DFT results

Q: What does DFT-HSE06 give for a vacancy of Al next to interstitial H in wurtzite AlN in P63mc (charge +1, spin 3/2, about Cs symmetry, nucleus: Al with 4 N at 1.87 to 1.88 Å, 1.88 Å from the atom with the most spin, mean of 2 alike, the higher in isotropic coupling's size of 2 such) (remark: a state with opposed spins is lower; the ground state is unsure; the isotropic part lacks core polarization)?
A: The principal ²⁷Al hyperfine value (smallest in size) is -8.77 MHz, the principal ²⁷Al hyperfine value (middle in size) is -9.82 MHz and the principal ²⁷Al hyperfine value (largest in size) is -9.91 MHz.

Q: What does DFT-HSE06 give for As(O) in α-alumina in No. 167 (charge 0, spin 1/2, about C2 symmetry, nucleus: Al with 5 O at 1.78 to 2.18 Å, 2.28 Å from the atom with the most spin, mean of 2 alike) (remark: the isotropic part lacks core polarization)?
A: The principal ²⁷Al hyperfine value (smallest in size) is 62.7 MHz, the principal ²⁷Al hyperfine value (middle in size) is 62.9 MHz and the principal ²⁷Al hyperfine value (largest in size) is 82.9 MHz.